Simulation summary

Within r2SCAN on HSE06 geometries, a boron-on-nitrogen antisite defect in h-BN (at the measured lattice, charge -1, spin 1/2, about C3v symmetry, nucleus: B with 3 N at 1.46 Å, 2.93 Å from the atom with the most spin, mean of 3 alike) (remark: in a test radical the isotropic part was over 25% off the all-electron value) is found to have an isotropic ¹¹B hyperfine coupling a of 0.87 MHz and an axial ¹¹B hyperfine coupling b (A∥ = a + 2b) of 0.81 MHz.